First-principles data

crystal & system & functional & shortest iridium-iridium bond from adsorbate to surface [Å] & smallest bond length between C of the adsorbate and Ir of the surface [Å] & smallest bond length between O of the adsorbate and Ir of the surface [Å] & longest intra-adsorbate C-C bond length [Å] & intra-adsorbate Ir–C bond length [Å] & intra-adsorbate Ir–O bond length [Å] \\
\hline
IrO(chd) adsorbed on Ir(111) & chd: 1,3-cyclohexadiene & rev-vdW-DF2 & 2.46 & 2.15 & 2.05 & 1.53 & 2.04 & 1.84 \\